First-principles data

Q: What does HSEsol give for CrCuMn2O4F4 (space group Immm)?
A: The largest atomic spin magnetic moment is 3.459 μB.

Q: What does MACE-MPA-0 (machine-learned potential) give for V<sub>2</sub>FeNiSn<sub>2</sub> (space group I-42d)?
A: The average volume per atom is 16.7 Å3/atom.

Q: What does PBEsol give for CuMoO<sub>4</sub> (space group Cmcm)?
A: The compression modulus is 69 GPa.
As measured, CuMoO4 (γ, P-1) has a bulk modulus of 62 GPa (second-order Birch-Murnaghan fit, B' fixed at 4, high-pressure powder XRD).

Task: estimate the PET-OMat-S (machine-learned potential) result for the neutral point defect Cu<sub>Ni</sub> (6-fold site) in CuCo<sub>3</sub>Ni<sub>2</sub>S<sub>8</sub> (space group R3m) (28-atom supercell, referenced to the pure elements).
Answer: ΔE<sub>f</sub> 1.09 eV

Q: What does rMS-RPBEl give for the (100) surface plane of AuCu<sub>5</sub> (space group Cmmm) (film thickness 9.2 Å) (remark: doubtful: the k-mesh, or the interpolation on it, may be too coarse)?
A: The workfunction is 4.41 eV.

Q: What does HSE06 give for a neutral Zn-on-Cd antisite (next to 4 S) in Cd2Zn5S6Se (space group R3m) (42-atom cell)?
A: The calculated largest gap near E<sub>F</sub> is 1.752 eV and the calculated HOMO-LUMO gap is 1.752 eV.

Task: estimate the HSEsol result for a thin (11-20)-oriented layer of MgCd<sub>2</sub>HgTe<sub>4</sub> (~9 Å thick).
Answer: ionisation energy 5.79 eV

Task: estimate the HSE06 result for the (100) surface of In4AlPAs4 (space group I-4m2) (8.4 Å film).
Answer: ionisation energy 5.43 eV